formula	case	theory	remark	surface-normal component of the infrared intensity per cell [km/mol]
bare Mo(110)	band of the wag of H bonded to Mo and Si (mixed with the motion of the slab's own bonds; one mode per cell) at the reacting site after the step Si2H6 → SiH3* + SiH3*, 1.1 nm² cell	rev-vdW-DF2	not checked against measurements; the product may have lower forms	1.1